DFT results

## Co$_{2}$Ni$_{5}$In (space group I4/mmm)
r²SCAN results
remark: the magnetic order is undecided
largest atom-resolved magnetic moment: 2.07 μB
magnetization: 0.80 T
magnitude of the spin polarization at the Fermi level: 52 %
E(lowest non-FM order) − E(FM): 4 meV per magnetic atom

## Li$_{17}$GdTa$_{18}$CO$_{35}$ (space group Cm)
r²SCAN results
remark: the magnetic order is undecided
largest atom-resolved magnetic moment: 6.78 μB
magnetization: 0.12 T
E(lowest non-FM order) − E(FM): 0.0 meV per magnetic atom

## V3(BO3)2 (space group R-3)
HSE06 results
largest atom-resolved magnetic moment: 2.27 μB
magnetization: 0.00 T
E(lowest non-FM order) − E(FM): -336 meV per magnetic atom

## TiGe$_{4}$Te$_{5}$ (space group Cm)
r2SCAN+D4 results
largest atom-resolved magnetic moment: 1.48 μB
magnetization: 0.00 T

## CsCuMo2O8 (space group P-3)
r2SCAN+U results
remark: the magnetic order is undecided
largest atom-resolved magnetic moment: 1.07 μB
magnetization: 0.11 T
E(lowest non-FM order) − E(FM): 0.0 meV per magnetic atom

## Ag$_{5}$Fe$_{4}$Ga$_{3}$Se$_{12}$ (space group I$\bar{4}$)
r²SCAN results
largest atom-resolved magnetic moment: 3.58 μB
magnetization: 0.00 T
magnitude of the spin polarization at the Fermi level: 99 %
E(lowest non-FM order) − E(FM): -93 meV per magnetic atom

## LiLa$_{4}$Zn$_{3}$ (space group I4/mmm)
r²SCAN results
remark: the magnetic order is undecided
largest atom-resolved magnetic moment: 0.05 μB
magnetization: 0.03 T
magnitude of the spin polarization at the Fermi level: 5 %
E(lowest non-FM order) − E(FM): 1 meV per magnetic atom

## iron carbonate (space group C2/c)
r2SCAN+U results
largest atom-resolved magnetic moment: 3.50 μB
magnetization: 0.00 T
E(lowest non-FM order) − E(FM): -6 meV per magnetic atom
expt.: FeCO3 (calcite type, R-3c): ordered moment 5 μB (for Fe, neutron diffraction)

## Sc4Co3Cd3 (space group P4/mmm)
r²SCAN results
largest atom-resolved magnetic moment: 1.33 μB
magnetization: 0.00 T
magnitude of the spin polarization at the Fermi level: 0.00 %
E(lowest non-FM order) − E(FM): -8 meV per magnetic atom

## FeCo (space group Fd-3m)
r²SCAN results
largest atom-resolved magnetic moment: 2.86 μB
magnetization: 2.40 T
magnitude of the spin polarization at the Fermi level: 59 %
E(lowest non-FM order) − E(FM): 269 meV per magnetic atom
expt.: Fe0.5Co0.5 (alloy): ordered moment 2.9 μB (for Fe, neutron diffraction); FeCo (phase not stated): saturation magnetisation 2.45 T (Permendur, nominal 50% Co)

## post-perovskite iron(III) oxide
HSE06 results
largest atom-resolved magnetic moment: 3.97 μB
magnetization: 0.00 T
E(lowest non-FM order) − E(FM): -147 meV per magnetic atom
expt.: Fe2O3 (cubic spinel, Fd-3m): saturation magnetisation 0.503 T (approximate, acicular particles); Fe2O3 (α, corundum, R-3c): ordered moment 5 μB (for Fe)

## GdScWO$_{6}$ (space group P321)
BEEF-vdW results
remark: the magnetic order is undecided
largest atom-resolved magnetic moment: 6.82 μB
magnetization: 0.23 T
E(lowest non-FM order) − E(FM): 0.0 meV per magnetic atom

## LiUN$_{2}$ (space group I4$_{1}$/amd)
r²SCAN results
largest atom-resolved magnetic moment: 0.95 μB
magnetization: 0.00 T
E(lowest non-FM order) − E(FM): -34 meV per magnetic atom

## Mg$_{4}$Co$_{2}$Rh$_{5}$As$_{3}$P$_{3}$ (space group P4/mmm)
r²SCAN results
largest atom-resolved magnetic moment: 0.74 μB
magnetization: 0.00 T
magnitude of the spin polarization at the Fermi level: 0.00 %
E(lowest non-FM order) − E(FM): -8 meV per magnetic atom

## Co2ZnB2 (space group Cmmm)
r²SCAN results
largest atom-resolved magnetic moment: 0.85 μB
magnetization: 0.00 T
magnitude of the spin polarization at the Fermi level: 0.00 %
E(lowest non-FM order) − E(FM): -23 meV per magnetic atom

## Co$_{2}$ReO$_{4}$(OH)$_{3}$ (space group P$\bar{3}$)
r2SCAN+U+rVV10 results
remark: the magnetic order is undecided
largest atom-resolved magnetic moment: 2.65 μB
magnetization: 0.44 T
E(lowest non-FM order) − E(FM): -1 meV per magnetic atom